Task: estimate the rVV10 result for a (001)-oriented IrNi2 surface (space group I4/mmm, #139) (10.3 Å film).
Answer: workfunction 5.13 eV

Q: What does DFT-HSE06 give for a (10-10)-oriented Sr2Au3Al6 surface (space group P-62m, #189) (20.6 Å film)?
A: The workfunction is 3.10 eV.